Simulation summary

WC run on tantalum antimonide Ta3Sb (Pm-3n, cubic) (remark: doubtful: it includes the strain energy of another functional's geometry) finished: heat of formation = -0.1 eV atom⁻¹
DFT (PBE) run on cobalt gold selenide CoAuSe4 (P21/c, monoclinic) finished: heat of formation = -0.1 eV atom⁻¹
SevenNet-0 (machine-learned potential) run on intermetallic PtAuSn8 (C222, orthorhombic) finished: heat of formation = -0.2 eV atom⁻¹
rev-vdW-DF2 run on Sn4Si4C5Ge3 (Pm, monoclinic) (remark: doubtful: it includes the strain energy of another functional's geometry) finished: heat of formation = 0.5 eV atom⁻¹
DFT (PBEsol) run on HfTiSi4 (P2/c) finished: heat of formation = -0.6 eV atom⁻¹
MACE-MPA-0 (machine-learned potential) run on tantalum niobium carbide Ta2NbC3 (P-3m1, trigonal) finished: heat of formation = -0.6 eV atom⁻¹
DFT (PBEsol) run on Sn3Ge3C2 (R3m, rhombohedral) finished: heat of formation = 0.6 eV atom⁻¹
SCAN run on NaLiNb2O6 (R3) (remark: doubtful: it includes the strain energy of another functional's geometry) finished: heat of formation = -2.8 eV atom⁻¹
DFT (LDA) run on Y2ScInF12 (I-42m) (remark: doubtful: it includes the strain energy of another functional's geometry) finished: heat of formation = -3.8 eV atom⁻¹
SevenNet-l3i5 (machine-learned potential) run on titanium zirconium niobium oxide Ti2ZrNbO8 (C222, orthorhombic) finished: heat of formation = -2.9 eV atom⁻¹
PET-OMat-S+D3(BJ) (machine-learned potential) run on BiSbS3 (R3m, rhombohedral) finished: heat of formation = -0.4 eV atom⁻¹
DFT (PBEsol) run on Fe2CoPd (Cmcm) finished: heat of formation = 0.1 eV atom⁻¹
DFT (LDA) run on magnesium aluminum boride MgAlB4 (Immm, orthorhombic) (remark: doubtful: it includes the strain energy of another functional's geometry) finished: heat of formation = -0.1 eV atom⁻¹
DFT (LDA) run on Sr2VTaO6 (P4/mmm) (remark: doubtful: it includes the strain energy of another functional's geometry) finished: heat of formation = -3.4 eV atom⁻¹
PET-OMat-S (machine-learned potential) run on Sb4SeTe5 (C2/m, monoclinic) (remark: doubtful: it relaxed to a cell whose proportions differ from the given one's by over 8%) finished: heat of formation = -0.2 eV atom⁻¹
DFT (r2SCAN) run on PdPtGeSi (Cm) (remark: doubtful: it includes the strain energy of another functional's geometry) finished: heat of formation = -0.5 eV atom⁻¹
PBE+D3(BJ) run on GaInAl2As2Sb2 (Pmm2, orthorhombic) (remark: doubtful: it includes the strain energy of another functional's geometry) finished: heat of formation = -0.2 eV atom⁻¹
DFT (PBEsol) run on B2GaAl2P5 (R3m) finished: heat of formation = -0.2 eV atom⁻¹
DFT (PBE) run on potassium cadmium oxide K2Cd2O3 (P21/c, monoclinic) (remark: doubtful: it includes the strain energy of another functional's geometry) finished: heat of formation = -1.1 eV atom⁻¹
PET-OMat-S+D3(BJ) (machine-learned potential) run on Ga2SeS (P-6m2, hexagonal) finished: heat of formation = -0.6 eV atom⁻¹
PBE+D3(BJ) run on indium gallium antimonide InGa3Sb4 (Amm2, orthorhombic) finished: heat of formation = -0.1 eV atom⁻¹
SevenNet-0+D3(BJ) (machine-learned potential) run on zirconium titanium oxide ZrTi3O8 (Cm, monoclinic) finished: heat of formation = -3.1 eV atom⁻¹
DFT (PBEsol) run on barium strontium tin oxide BaSr3Sn4O8 (P1, triclinic) finished: heat of formation = -2.1 eV atom⁻¹
SevenNet-0 (machine-learned potential) run on Ba4BiSb (I4mm) finished: heat of formation = -0.9 eV atom⁻¹
PBEsol+D3(BJ) run on aluminum gallium phosphide AlGa3P4 (P-43m, cubic) finished: heat of formation = -0.4 eV atom⁻¹
DFT (LDA) run on tungsten molybdenum selenide WMoSe4 (Pmma, orthorhombic), two-dimensional (2D) nanosheet, layer number N = 1 (remark: doubtful: it includes the strain energy of another functional's geometry) finished: heat of formation = -0.6 eV atom⁻¹
DFT (PBEsol) run on Lu2AlScLa4O12 (Cm, monoclinic) (remark: doubtful: it includes the strain energy of another functional's geometry) finished: heat of formation = -3.5 eV atom⁻¹
DFT (r2SCAN) run on Tl4Se3S (Fmm2, orthorhombic) finished: heat of formation = -0.4 eV atom⁻¹
DFT (PBE) run on NbTaLiNaO6 (R3, rhombohedral) (remark: doubtful: it includes the strain energy of another functional's geometry) finished: heat of formation = -2.6 eV atom⁻¹
DFT (r2SCAN) run on SiSeS (I212121, orthorhombic) (remark: doubtful: it includes the strain energy of another functional's geometry) finished: heat of formation = -0.6 eV atom⁻¹
PBE+D3(BJ) run on Bi4SeS5 (Pm, monoclinic) finished: heat of formation = -0.5 eV atom⁻¹
DFT (r2SCAN) run on Ba2SiGeO6 (P21) (remark: doubtful: it includes the strain energy of another functional's geometry) finished: heat of formation = -2.9 eV atom⁻¹